Calculated properties

- Sc6ZnS4 (space group Cmcm): r2SCAN DOS at EF 0.59 per eV per atom
- Co4LuBaO7 (space group Pna2_1): r2SCAN+U mean atomic volume 13.4 Å³ per atom
- CuY3SiSe7 (space group P6_3): r2SCAN n(Y 4d) per atom summed over filled states 1.8, n(Cu 3d) per atom summed over filled states 9.7, Cu 3d-band center vs. VBM (occupied states) -1.77 eV, n(Si 3p) per atom summed over filled states 2.3, n(Se 4p) per atom summed over filled states 4.7, Se 4p-band center vs. VBM (occupied states) -2.64 eV
- C16H11AgF2N3O2P (space group P-1): r2SCAN+rVV10 splitting of the top two valence bands 0.28 eV
- AlFe2La2 (space group P4/mbm): r2SCAN optical dielectric constant (real part, 633 nm) -5.4, Im(ε) at 633 nm 22
- Co2SrSi (space group R-3m): r2SCAN interband part of Im ε(ω) at a photon energy of 3 eV 9.2, interband part of Im ε(ω) at a photon energy of 5 eV 4.4
- InMgY2 (space group P4/mmm): r2SCAN 400–700 nm absorption cross section per volume of a sphere in water in the small-particle limit 17 μm²/μm³, 700–1350 nm absorption cross section per volume of a sphere in water in the small-particle limit 4.0 μm²/μm³
- K5H3Br2 (space group C2/m): r2SCAN+SOC spin-orbit-induced spin splitting in the valence band 0.00 meV, valence-band spin-splitting coefficient α 0.00 eV Å, conduction-band spin splitting 0.00 meV, spin-splitting parameter α of the conduction band 0.00 eV Å